Calculated properties

[PBE0-D3(BJ)] gas-phase reaction Ta(iPr)F4 → TaF4 + iPr: interatomic distance from tantalum to the carbon atom of the leaving ligand in the reactant = 2.131 Å, sum of Wiberg-Mayer bond orders to the leaving ligand = 0.90, inverse compliance constant of the breaking bond = 218 N/m, QTAIM charge of the leaving ligand in the reactant = -0.30 e, vertical bond dissociation energy, electronic energy only = 332 kJ/mol